First-principles data

When Mg2Pd10Al3Ga (Amm2) is calculated with PET-OMat-S (machine-learned potential), the formation energy is -0.76 eV/atom.
When the (11-20) surface of InAl2NAs2 (P3m1) (9.6 Å film) is calculated with r²SCAN, the electron affinity is 4.52 eV.
When neutral Sb_{P} (site 1 of 3) in ordered InP0.75Sb0.25 (No. 1) (32-atom simulation cell, with respect to the elemental phases) is calculated with PET-OMat-S (machine-learned potential), the formation energy is 0.29 eV.
We ran optB88-vdW on neutral V_{Ta} (14-fold site) in a sheet of Se1 Ta2 (supercell size: 54 atoms) and found that its density of states within about 0.4 eV of the Fermi level is 0.571 states/eV per atom.
We ran HSE12s on Br5 Hf1 I1 Ti1 (No. 8) and found that its largest spin moment on one atom is 1.575 μB.
When Al1 Se2 Tl1 (No. 140) is calculated with GGA-PBEsol, the shear modulus (Hill average) is 17.08 GPa, the Young's modulus (Hill average) is 43.86 GPa, the elastic constant C11 is 50.84 GPa, the elastic constant C12 is 20.44 GPa, the elastic constant C13 is 18.83 GPa and the elastic constant C33 is 97.20 GPa.
When Ba3Ti3PO8 (Cm) (close pair) is calculated with vdW-DF3-opt2, the calculated gap between filled and empty levels is 0.261 eV.
When Sb1 Sc2 Se1 (No. 62) is calculated with PET-OMat-S (machine-learned potential), the volume is 23.6 Å³/atom.
We ran rVV10 on Cl substituting for Te (site 2 of 4) in GeBi4Te7 (P-3m1) (1 in 21) and found that its substitution energy is -0.57 eV.
When Ag1 Al1 Y1 (No. 187) is calculated with HSE12s, the calculated band gap is 0.00 eV.
We ran GGA-PBEsol on N5 Nb2 V2 (No. 8) and found that its density of states within about 0.4 eV of the Fermi level is 0.443 states/eV per atom and its energy of mixing from Nb4N5 and V4N5 in the I4/m structure is 33.34 meV/atom.
We ran PET-OMat-S (machine-learned potential) on a neutral Cr-on-Ti antisite in AgCrTiS4 (P2/m) (28-atom cell, from the pure elements) and found that its formation energy is 2.10 eV.
We ran r2SCAN+SOC on Ag2 Ba2 S2 Se1(001) surface (No. 12) (film thickness 11.9 Å) and found that its electron affinity is 2.81 eV.
When Te_{Br} (site 2 of 2) in Br3 K1 Tl2 (No. 12) (site fraction 1/15) is calculated with r²SCAN, the substitution energy is 2.56 eV.
When neutral V_{Sc} (10-fold site) in In1 Ir2 Sc4 (No. 166) (supercell size: 49 atoms) is calculated with r²SCAN, the mean outward shift of the defect site's first shell of neighbours is -0.279 Å and the largest shift of a host atom is 0.659 Å.
We ran GGA-PBEsol on Ba2 Sb2 Sn1 (No. 12) and found that its volume is 34.6 Å³/atom.